First-principles data

When a (100) film of LaSbTe (thickness ≈ 9 Å, indices referred to the ordered cell) is calculated with DFT-PBEsol, the ionization potential is 4.36 eV.
When a (100)-oriented alpha-CdO4S surface (Pmn2_1, no. 31) (thickness t = 9.9 Å) is calculated with DFT-PBE, the ionization potential is 7.59 eV.
When a (100) film of GaAlO3 (about 12 Å thick (on the ordered crystal's own axes), with Sc for the outermost Al) is calculated with BLYP, the ionization potential is 6.27 eV.
When a (001)-oriented perovskite LaO3Sc surface (thickness t = 5.7 Å) is calculated with DFT-PBE, the ionization potential is 5.31 eV.
We ran DFT (LDA) on a sheet of Hf2ZrS2Se4 (Cm) (1 layer) and found that its ionization potential is 5.96 eV.
We ran HSE06@PBE on a (101)-oriented Bi2O2Se surface (I4/mmm, no. 139) (thickness t = 11.1 Å) and found that its ionization potential is 5.10 eV. In the lab, Bi2O2Se (I4/mmm) shows an ionisation energy of 5.1 eV (n-type, valence band level).
We ran DFT-HSE06 on a (110) slab of orthorhombic tridymite (O2Si) (C222_1, no. 20) (thickness t = 13.2 Å) and found that its ionization potential is 7.62 eV. As measured, O2Si (amorphous) has an ionisation energy of 9.4 eV.
We ran optB88-vdW on a sheet of ordered HfS0.75Se1.25 (Cm, no. 8) (2 monolayers) (remark: doubtful) and found that its ionization potential is 5.77 eV.
When the (0001) surface of alpha-Al2O3 (R-3c) (8.7 Å film) is calculated with r2SCAN+D4, the ionization potential is 7.01 eV.
We ran HSE06@PBE on a (110)-oriented NaCl-type BaSe surface (thickness t = 4.7 Å) and found that its ionization potential is 4.86 eV. Measurements on BaSe (cubic, Fm-3m) find an ionisation energy of 4.7 eV (298 K, photoelectric threshold).
We ran DFT (LDA) on a (11-20)-oriented ordered Mg0.75Zn0.25O surface (P3m1, no. 156) (thickness t = 8.0 Å) and found that its ionization potential is 5.64 eV.
We ran DFT-PBEsol on a (11-20)-oriented AsK4PZn surface (R3m, no. 160) (thickness t = 5.6 Å) and found that its ionization potential is 2.11 eV.
We ran DFT-PBEsol on the (11-20) surface of Ge3SSeTe (P3m1) (7.9 Å film) and found that its ionization potential is 4.76 eV.
When a sheet of GaS2Sb3Se2Te2 is calculated with BLYP (remark: doubtful), the ionization potential is 4.62 eV.
When a (101) slab of strontium iron arsenide SrFe2As2 (I4/mmm, no. 139) (thickness t = 3.8 Å) is calculated with DFT (LDA), the ionization potential is 4.55 eV.
We ran DFT (LDA) on a sheet of molybdenum telluride MoTe2 and found that its ionization potential is 5.15 eV.